Calculated properties

vdW-DF3-opt2 run on SrCa2Te3 (strontium calcium telluride) (Immm), (001) facet, film thickness 20.4 Å finished: CBM depth below vacuum = 3.37 eV
r²SCAN+D3(BJ)-ATM run on Li2O (lithium oxide) (Fm-3m), (311) facet, film thickness 18.0 Å finished: calculated direct band gap = 3.284 eV
SG4 run on BaTeS3 (Pnma), (001) facet, film thickness 11.0 Å finished: CBM depth below vacuum = 2.81 eV
PET-OMat-S (machine-learned potential) run on ScNiZn3 intermetallic (Pm-3m), neutral antisite Zn on the Ni sublattice, relative to the pure elements, supercell of 30 atoms finished: defect formation enthalpy ΔH_f = 0.33 eV
PBEsol run on Fe4CoGa2 intermetallic (R-3m), (0001) facet, film thickness 11.6 Å finished: magnetic moment = 1.28 μB/atom
PBEsol run on Mg2PdAu6 (C2/m), Sn substituting for Mg, 1 in 8 finished: DOS within ~0.4 eV of E_F = 0.291 states/eV per atom
optPBE-vdW run on UBN (Cmcm), (100) surface, 5.3 Å film finished: calculated band gap E_g = 0.00 eV
HSE06 run on Li2ZnSiS4 (I-4) finished: calculated direct band gap = 4.574 eV